Computed values

At the r²SCAN level, IrZnRa2O6 (space group Fm-3m, No. 225) shows an atomic volume of 13.9 Å³/atom.
At the r²SCAN level, Cu8Zr3 (space group Pnma, No. 62) shows a per-atom electron population of the occupied Zr(4d) states of 3.3, a Zr 4d-band center vs. EF (occupied states) of -2.23 eV, a per-atom electron population of the occupied Cu(3d) states of 9.7 and a Cu 3d-band center vs. EF (occupied states) of -3.37 eV.
According to r²SCAN, InAgPdSr (space group R3m, No. 160) has an intensity reflection coefficient at 450 nm of 41 %, an intensity reflection coefficient at 550 nm of 62 %, an intensity reflection coefficient at 633 nm of 68 % and an intensity reflection coefficient at 650 nm of 69 %.
According to r²SCAN, InAg2BaGe (space group Imm2, No. 44) has a Ba 5d partial density of states at the Fermi level per eV per Ba atom of 0.67, an Ag 4d partial density of states at the Fermi level per eV per Ag atom of 0.040, an In 5s partial density of states at the Fermi level per eV per In atom of 0.074, an In 5p partial density of states at the Fermi level per eV per In atom of 0.27, a Ge 4s partial density of states at the Fermi level per eV per Ge atom of 0.040 and a Ge 4p partial density of states at the Fermi level per eV per Ge atom of 0.47.
According to r²SCAN, In2Au3Ba2 (space group C2/m, No. 12) has a plasma frequency of 2.27 eV, an RMS Fermi velocity of 3.78 ×10⁵ m/s, a ρ0 × λ of 39.8 ×10⁻¹⁶ Ω m², a lowest free-carrier plasma energy of 1.58 eV, a maximum Drude plasma frequency of 3.05 eV and an electrical resistivity times electron mean free path (ρ·λ) for transport along the best axis of 23.7 ×10⁻¹⁶ Ω m².
At the r2SCAN shifted to the HSE06 gap with spin–orbit coupling level, BiHgSrK (space group F-43m, No. 216) shows a linear absorption coefficient (direct transitions, 589 nm) of 74 per μm and an ideal PCE at 0.5 μm absorber thickness (direct transitions only) of 17.2 %.
According to r2SCAN+rVV10, C8H6F8N4O8 (space group P21/c, No. 14) has a me* (4° from [101]) of 2.7 m₀ and a me* (18° from [10−1]) of 18 m₀.
According to r²SCAN, IrPtGe (space group F-43m) has a ⟨V_Bader⟩(Ir) of 18.8 Å³, a ⟨V_Bader⟩(Pt) of 18.8 Å³ and a ⟨V_Bader⟩(Ge) of 10.4 Å³.
At the r2SCAN shifted to the HSE06 gap level, MoWBiNaO8 (space group I-4, No. 82) shows a n∞ of 2.20, a high-frequency dielectric constant of 4.82, an index of refraction n for 589 nm light of 2.27, a static electronic birefringence of 0.099, a birefringence Δn at 589 nm of 0.122 and a reciprocal dispersive power of 21.
At the r²SCAN level, AlCuNiHf (space group F-43m, No. 216) shows a color coordinate L* of 70, an a* of 3, a yellowness (b*) of 6 and a C*ab of 7.
At the r2SCAN+rVV10 shifted to the HSE06 gap level, MnMg3Te4 (space group Pmn21, No. 31) shows a refractive index na at 589 nm of 2.42, a refractive index along the b axis at 589 nm of 2.41 and a refractive index n in the crystallographic c direction at λ = 589 nm of 2.44.
At the r²SCAN level, Al3La5Sr (space group P63/mcm, No. 193) shows an interband ε2 at 3 eV of 8.3 and an interband ε2 at 5 eV of 4.7.